Ag substituting for Sn (AgSn) in rutile tin dioxide (P42/mnm) was studied in r2SCAN, where its shortest Ag–O bond length, q = -1 equals 2.11 Å and its Ag dopant offset from the lattice site at q = -1 equals 0.00 Å.

H interstitial in amorphous In-Ga-Zn-O (In:Ga:Zn = 1:3:6) (154-atom sample no. 7, Fermi level at the conduction band minimum, against ½H2) was studied in DD-PBE0 (remark: a learned potential made the glass; the activation energy is too high, to judge by measurements), where its sum of the lowest formation energy and the long-range migration barrier, charge +1 equals 1.11 eV.

An O atom (bonded to 3 Al at 1.73 to 1.95 Å; 3.4 Å into the amorphous Al2O3 from the electrode's outer plane) in a stack of Mo(110)/a-Al2O3/Mo(110) MIM structure with 6.2 added oxygen atoms per nm² was studied in LAK ΔSCF on r2SCAN geometries (remark: atoms' shifts narrowly missed their lab check; one small model of the interface; the stack has a lower, rebuilt form; the oxide's binding energies are probably too high), where its Fermi-level-referenced O 1s binding energy (calibrated with one measured line) equals 531.53 eV.

Within scalar-relativistic ωB97M-V, the isolated neutral N–Te diatomic system (lowest electronic state found, head-on collision, by centre-of-mass energy) (remark: not checked against measurements) is found to have an apsis of the collision at 1 eV of 1.503 Å, an apsis of the collision at 3 eV of 1.445 Å, an apsis of the collision at 10 eV of 1.323 Å, an apsis of the collision at 30 eV of 1.154 Å, an apsis of the collision at 100 eV of 0.910 Å and an apsis of the collision at 300 eV of 0.671 Å.

the Σ59(553)[1-10] symmetrical tilt boundary in an fcc Ir bicrystal was studied in r2SCAN, where its distance from the center of the largest interstitial hole to the nearest nucleus equals 2.18 Å.

the dissociation of adsorbed SiH2OH into adsorbed SiH2 and adsorbed OH on the Ru/Si-terminated (110) surface of CsCl-type RuSi was studied in harmonic transition-state theory on r2SCAN+rVV10//rev-vdW-DF2 (remark: the same calculation in rev-vdW-DF2 missed its lab check on barriers; the saddle is mainly another motion than the bond's breaking), where its log10 of the forward rate constant in s⁻¹ at 200 °C equals -2.5, its log10 of the forward rate constant in s⁻¹ at 300 °C equals 0.3, its log10 of the forward rate constant in s⁻¹ at 400 °C equals 2.2 and its log10 of the site-normalized backward rate constant in s⁻¹ at unit coverages, 300 °C equals 9.3.

Within rev-vdW-DF2//r2SCAN+rVV10, bis(cyclopentadienyl)cobalt adsorbed on a full inhibitor layer of bis(dimethylamino)dimethylsilane (bound by SiMe2(NMe2)2 → SiC6H17N2* + ½ H2; 0.7 per nm²) on bare Co(0001) (1.47 nm² cell) (remark: not checked against measurements) is found to have a molecular adsorption energy, E(surface + molecule) − E(surface) − E(molecule) of -1.04 eV.

the gas-phase addition MoO2Br2 + SiH4 → Mo(SiH3O)(OH)Br2 was studied in PW6B95-D3(BJ)//ωB97X-D3(BJ) (remark: not checked against measurements), where its enthalpy of reaction at 298 K equals -79.0 kJ mol⁻¹.

Within (RPA+rSE)@PBEsol//r2SCAN+rVV10, the reaction HCl(g) → HCl(surface, split or whole) on originally adsorbate-free (111) facet of bixbyite In2O3 after an uptake of 0.6 HCl per nm² (1.78 nm² cell) (remark: not checked against measurements) is found to have an average ΔE of reaction over the coverage range from zero to the present coverage of -2.49 eV.

Within HSE06 ΔSCF on r2SCAN+rVV10 geometries, a C atom (in C4H11N2, which has no bond to the surface; bonded to 3 H and N; one of 2 alike) of reacted N,N'-dimethylacetamidine (turned into C4H11N2 (with H from the slab, with no bond to the surface)) on OH-terminated α-cristobalite SiO2(101) bearing 4.9 single Si–OH groups per square nanometer (coverage 0.61 per nm²) (remark: not checked against measurements; other products may be lower) is found to have a core-level C 1s binding-energy shift (relative to C bonded to 3 H and N in gaseous HMe-amd, 1.45 Å from its heavy neighbour) of 0.63 eV.

Within scalar-relativistic r2SCAN, an isolated pair of neutral Fe and I atoms (lowest electronic state found, spin-unrestricted) is found to have a ⟨S²⟩(R = 0.3 Å) of 0.76, a ⟨S²⟩(R = 0.35 Å) of 8.76, a ⟨S²⟩(R = 0.4 Å) of 0.76, a ⟨S²⟩(R = 0.45 Å) of 0.76, a ⟨S²⟩(R = 0.5 Å) of 0.76 and a ⟨S²⟩(R = 0.6 Å) of 0.76.

Within PBEsol, HfO2:Mg (Pca2₁, 3.12% cation-site substitution, 1.56% of O sites vacant for charge balance) (clamped to the polar phase's (001) plane at +3% biaxial strain, in its own lowest orientation, one quasi-random Hf31MgO63 cell) (remark: not checked against measurements) is found to have a shortest pseudocubic lattice parameter of 4.931 Å, a median of the three pseudocubic lattice parameters of 5.166 Å and a length of the longest pseudocubic cell edge of 5.377 Å.

Within rev-vdW-DF2, H atom transfer from adsorbed CH2 to the Si-terminated C54-TiSi2(111) surface, leaving CH* (remark: this method missed its lab check) is found to have an activation energy from the adsorbed reactant of 0.64 eV.

Within r2SCAN + a Boltzmann size-effect model, MgAg2Zn (Fm-3m) ((110) top surface, current along [1-10], single crystal with fully diffuse surfaces) (remark: not checked against measurements; its bulk resistivity comes from a calculation that missed its lab check) is found to have an electrical resistivity as a 5 nm thin film at 295 K of 11.0 μΩ-cm, an electrical resistivity as a 10 nm thin film at 295 K of 8.17 μΩ-cm and an electrical resistivity as a 20 nm thin film at 295 K of 6.49 μΩ-cm.

Within r2SCAN, the N-terminated rock-salt TiN(111) / bcc W(110) junction (listed from the bottom up, matched at 9:10 surface cells, strained by up to 0.9%, close-packed rows parallel) (remark: an idealized interface) is found to have a net QTAIM charge per unit area of the lower TiN of -10.8 e/nm² and a Q_Bader/A of the upper W of 10.8 e/nm².

Within r2SCAN, an O atom (bonded to 1 In and 2 Ga; 3.39 Å from the defect) at an O vacancy holding two H (charge +2; as one H on metal and a hydroxyl; the missing O was bonded to 1 In and 2 Ga; nearest metals Ga at 1.6 Å, In at 2.1 Å, Ga at 2.7 Å, Ga at 3.0 Å and In at 3.2 Å) in In-Ga-O in the amorphous phase (In:Ga at. ratio 1:1) (remark: such values missed their lab check; a learned potential made the glass) is found to have a ¹⁷O quadrupolar coupling constant C_Q of 5.67 MHz and an EFG tensor asymmetry of 0.18.